Calculated properties

## tetragonal Li₃Cl₂I (space group I4/mmm), (1 0 0)-oriented surface, 9.7 Å thick layer
LAK results
remark: doubtful: it includes the strain energy of another functional's geometry
surface formation energy: 0.23 J/m^2

## tetragonal LiGaO₂ (lithium gallium oxide) (space group I4₁/amd), (0 0 1)-oriented surface, 6.4 Å thick layer
DFT-r2SCAN results
remark: doubtful: it includes the strain energy of another functional's geometry
surface formation energy: 1.25 J/m^2

## monoclinic Ga₆P₃Sb₂As (space group C2), (1 0 0)-oriented surface, 12.3 Å thick layer
PET-OMAD-S (machine-learned potential) results
surface formation energy: 0.59 J/m^2

## monoclinic SnCdCu₂O₄ (space group C2/m), (0 1 0)-oriented surface, 8.1 Å thick layer
DFT-PBEsol results
mean nearest-neighbour (NN) spacing: 1.901 Å
distance between the top and bottom atomic planes of the slab: 6.711 Å
shortest interatomic distance: 1.792 Å

## monoclinic PtSnS₄ (space group P2/m), sheet, 2 ML
DFT (LDA) results
computed VBM–CBM gap: 1.13 eV

## hexagonal MoNbS₄ (space group P6̄m2), Re replacing Mo, doped at 1 in 4, biaxially strained by +3% in the (0001) plane
rVV10 results
mean density of states in a window of roughly ±0.4 eV centred on E_F: 0.465 states/eV per atom

## trigonal SnGe (space group P3m1)
DFT-r2SCAN results
mean density of states in a window of roughly ±0.4 eV centred on E_F: 0.108 states/eV per atom

## cubic BiHgCa (space group F4̄3m), neutral H interstitial defect, cell size N_atoms = 24
DFT-r2SCAN results
mean density of states in a window of roughly ±0.4 eV centred on E_F: 0.468 states/eV per atom

## B2 AlRu (space group Pm-3m), Sc substituting for Al, 12.5% Sc
DFT-PBEsol results
length of lattice vector a: 3.003 Å
average distance from the dopant site to its 8 nearest neighbors: 2.658 Å
volumetric strain based on volume per atom: 2.735 %

## orthorhombic CrZr₄N₅ (space group Immm)
DFT (LDA) results
remark: doubtful: the run may have ended in a false, metastable or unconverged electronic or spin state
mean density of states in a window of roughly ±0.4 eV centred on E_F: 0.615 states/eV per atom
highest spin magnetic moment among all atomic sites: 0.000 Bohr magnetons

## tetragonal TiZr₃O₈ (space group I4̄2m), neutral Zr-site vacancy (8-fold site), cell size N_atoms = 24
DFT-PBEsol results
mean radial displacement of the defect's first coordination shell (positive outward): 0.211 Å
maximum host-atom displacement: 0.353 Å

## LuScP2 (space group P4/mmm), (110) surface, 5.4 Å film
DFT-PBEsol results
remark: doubtful
work function φ: 4.17 eV

## trigonal Ga₃AlN₂P₂ (space group P3m1), neutral P-site vacancy (next to 3 Al and 1 Ga), 32-atom simulation cell, +2.4% equibiaxial strain parallel to (0001)
DFT-PBE results
mean density of states in a window of roughly ±0.4 eV centred on E_F: 0.095 states/eV per atom

## α-lead monoxide (space group P4/nmm)
RPBE results
remark: doubtful: it includes the strain energy of another functional's geometry
heat of formation: -1.01 eV per atom
lab value: formation enthalpy = -51.5 kcal/mol (litharge, 298 K)

## monoclinic Mo₂ZrS₆ (space group Cm)
r2SCAN+rVV10 results
volume per atom: 19.3 Å3/atom

## tetragonal Si₃Ge (space group P4̄m2)
GFN1-xTB (tight binding) results
bulk modulus K: 81 GPa